Computed values

At the r²SCAN+rVV10 level, GeNbSb2O5 (P21) (NM calculation) shows a calculated band gap of 0.1 eV.
According to r²SCAN, BaSiBi2 (P-1) has a density of 7.01 g/cm³, an energy above competing phases of 66 meV/atom, a cohesive energy of 3.35 eV/atom and a states at Fermi level of 0.20 per eV per atom.
At the r²SCAN+rVV10 level, MgCr2As2 (P42/nmc) shows a formation energy of -0.2 eV per atom.
At the r²SCAN level, Ga5TiO4 (P-3m1) shows a volume of 13 Å³ per atom.